Simulation summary

[r2SCAN] zinc selenide, Al-on-Zn substitution neighboring an In-on-Zn substitution, charge 0, atom: Se with 2 Zn at 2.42 Å, 1 Al at 2.45 Å and 1 In at 2.83 Å, 2.4 Å from the defect: Se Bader charge q (ground state) = -1.07 e, Δq_Bader(Se) relative to the pristine bulk = -0.27 e